Computed values

Calculations on Sc2AlGaSiO8 (space group Cm, #8) (+2% biaxial strain parallel to (010)) with PBEsol yield a lattice constant a of 11.71 Å, a lattice constant b of 2.893 Å, a lattice constant c of 9.857 Å, a density of 4.093 g/cm³, a mean distance to the nearest neighbour of 1.884 Å and a shortest distance from Sc to its first shell of neighbours of 1.948 Å.
With PBEsol, we obtain for CdHgSe2 (space group P3m1, #156) a lattice constant a of 4.329 Å, a lattice constant c of 7.062 Å, a density of 6.822 g/cm³, a mean distance to the nearest neighbour of 2.647 Å, a shortest distance from Se to its first shell of neighbours of 2.641 Å and a longest distance from Se to its first shell of neighbours of 2.663 Å.
Calculations on Nb4C2PS (space group P-6m2, #187) (-2.4% biaxial strain parallel to (0001)) with PBE yield a lattice constant a of 3.223 Å, a lattice constant c of 11.92 Å, a density of 7.099 g/cm³, a mean distance to the nearest neighbour of 2.296 Å, a shortest distance from S to its first shell of neighbours of 2.614 Å and a longest distance from S to its first shell of neighbours of 2.614 Å.
Calculations on Ga8Se7S (space group P3m1) with PBE+D3(BJ) yield a lattice constant a of 3.760 Å, a lattice constant c of 31.61 Å, a density of 4.904 g/cm³, a mean distance to the nearest neighbour of 2.456 Å, a shortest distance from Ga to its first shell of neighbours of 2.400 Å and a longest distance from Ga to its first shell of neighbours of 2.478 Å.
With PBEsol, we obtain for HfTi3N4 (space group C2/m, #12) (+2.4% biaxial strain parallel to (100)) a lattice constant a of 9.887 Å, a lattice constant b of 3.112 Å, a lattice constant c of 10.76 Å, a density of 7.710 g/cm³, a mean distance to the nearest neighbour of 2.116 Å and a shortest distance from Hf to its first shell of neighbours of 2.174 Å.
Calculations on SrAl2PbO6 (space group P4/mmm) (at 12 GPa) with PBEsol yield a lattice constant a of 3.703 Å, a lattice constant c of 7.335 Å, a density of 7.345 g/cm³, a mean distance to the nearest neighbour of 1.991 Å, a shortest distance from Pb to its first shell of neighbours of 2.554 Å and a longest distance from Pb to its first shell of neighbours of 2.618 Å.
With LDA, we obtain for TiTaN2 (space group P-6m2, #187) (under 8 GPa pressure) a lattice constant a of 2.898 Å, a lattice constant c of 5.240 Å, a density of 11.19 g/cm³, a mean distance to the nearest neighbour of 2.117 Å, a shortest distance from Ta to its first shell of neighbours of 2.141 Å and a longest distance from Ta to its first shell of neighbours of 2.141 Å.
With PBEsol, we obtain for a two-dimensional (2D) nanosheet of nickel bromide a lattice constant a of 3.604 Å, a mean distance to the nearest neighbour of 2.498 Å and a height between the outermost atoms of 2.764 Å.
Calculations on WMo2Si6 (space group C222, #21) with PBE yield a lattice constant a of 4.620 Å, a lattice constant b of 7.996 Å, a lattice constant c of 6.625 Å, a density of 7.385 g/cm³, a mean distance to the nearest neighbour of 2.571 Å and a shortest distance from Mo to its first shell of neighbours of 2.579 Å.
With PBE+U, we obtain for Sr4Co6SeO16 (space group Fmm2, #42) a lattice constant a of 13.77 Å, a lattice constant b of 13.78 Å and a lattice constant c of 9.765 Å.
In experiments on GeTe (R3m), a = 4.17, c = 10.71 Å (rhombohedral) and the density is 6.2 g/cm³ (approximate). With PBEsol, we obtain for alpha-germanium telluride (space group R3m, #160) a lattice constant a of 4.162 Å, a lattice constant c of 10.45 Å, a density of 6.365 g/cm³ and a mean distance to the nearest neighbour of 2.837 Å.
In the lab, ZnTe (P63mc) shows a = 4.31, c = 7.09 Å (hexagonal high-temperature form, high-temperature form, above 430 C). In the lab, ZnTe (cubic, F-43m) shows a density of 5.636 g/cm³ (single crystal, 298 K). Calculations on wurtzite zinc telluride with PBEsol yield a lattice constant a of 4.282 Å, a lattice constant c of 7.049 Å, a density of 5.725 g/cm³ and a mean distance to the nearest neighbour of 2.628 Å.
Calculations on Cu6V2O7 (space group P2_1/c, #14) with PBE+U yield a lattice constant a of 7.227 Å, a lattice constant b of 5.299 Å, a lattice constant c of 10.82 Å and a β of the conventional cell of 114.7 °.
With r2SCAN+D3(BJ), we obtain for TiSn2S3Se3 (space group P3m1, #156) (-1.6% biaxial strain parallel to (0001)) a lattice constant a of 3.597 Å, a lattice constant c of 18.26 Å, a density of 5.019 g/cm³, a mean distance to the nearest neighbour of 2.567 Å, a shortest distance from Ti to its first shell of neighbours of 2.561 Å and a longest distance from Ti to its first shell of neighbours of 2.562 Å.
Calculations on WMoSe4 (space group P-6m2, #187) (under 4.5 GPa pressure) with rev-vdW-DF2 yield a lattice constant a of 3.255 Å, a lattice constant c of 12.46 Å, a density of 8.646 g/cm³, a mean distance to the nearest neighbour of 2.524 Å and a mean distance from the Se site to its 3 nearest neighbours of 2.524 Å.
Calculations on SnGeSi4N8 (space group Pm, #6) (uniaxial [100] strain of -1.2%) with PBE yield a lattice constant a of 7.791 Å, a lattice constant b of 3.040 Å, a lattice constant c of 7.968 Å, a density of 4.175 g/cm³, a mean distance to the nearest neighbour of 1.769 Å and a shortest distance from Sn to its first shell of neighbours of 1.958 Å.
With PBE+D3(BJ), we obtain for InTaCl8 (space group P2, #3) (+0.75% biaxial strain parallel to (010)) a lattice constant a of 5.951 Å, a lattice constant b of 7.777 Å, a lattice constant c of 6.136 Å, a density of 3.428 g/cm³, a mean distance to the nearest neighbour of 2.345 Å and a shortest distance from Ta to its first shell of neighbours of 2.263 Å.
With PBE+U, we obtain for Na2V6O15 (space group Cm, #8) a lattice constant a of 15.92 Å, a lattice constant b of 3.685 Å, a lattice constant c of 10.50 Å and a β of the conventional cell of 100.3 °.
With PBE, we obtain for NiPt3Si4 (space group Pm) (+3% biaxial strain in the (100) plane) a lattice constant a of 5.366 Å, a lattice constant b of 3.676 Å, a lattice constant c of 6.126 Å, a density of 10.39 g/cm³, a mean distance to the nearest neighbour of 2.413 Å and a shortest distance from Ni to its first shell of neighbours of 2.400 Å.
With PBE, we obtain for Co4HfZrSi4 (space group Cmmm, #65) (uniaxial [010] strain of -1.5%) a lattice constant a of 5.306 Å, a lattice constant b of 9.491 Å, a lattice constant c of 5.307 Å, a density of 7.676 g/cm³, a mean distance to the nearest neighbour of 2.366 Å and a shortest distance from Zr to its first shell of neighbours of 2.895 Å.
With PBE+D3(BJ), we obtain for In3GaTeSe3 (space group P3m1) a lattice constant a of 4.037 Å, a lattice constant c of 16.77 Å, a density of 5.463 g/cm³, a mean distance to the nearest neighbour of 2.650 Å, a shortest distance from Te to its first shell of neighbours of 2.799 Å and a longest distance from Te to its first shell of neighbours of 2.799 Å.
Experimentally, CaCrO4 (I41/amd) has a = 7.242, c = 6.29 Å (chromatite) and a density of 3.12 g/cm³. Calculations on zircon-type calcium chromate with PBEsol yield a lattice constant a of 7.226 Å, a lattice constant c of 6.221 Å, a density of 3.191 g/cm³ and a mean distance to the nearest neighbour of 1.767 Å.
With PBEsol, we obtain for Cu3In2AlO6 (space group C2/m, #12) (uniaxial [100] strain of +2%) a lattice constant a of 11.81 Å, a lattice constant b of 3.117 Å, a lattice constant c of 9.288 Å, a density of 6.020 g/cm³, a mean distance to the nearest neighbour of 1.911 Å and a shortest distance from O to its first shell of neighbours of 1.820 Å.
With PBEsol, we obtain for Pb2SnTiO6 (space group P4mm, #99) (P4mm before relaxation) a lattice constant a of 5.616 Å, a lattice constant c of 4.177 Å, a density of 8.534 g/cm³, a mean distance to the nearest neighbour of 2.047 Å and a shortest distance from Pb to another atom of 2.543 Å.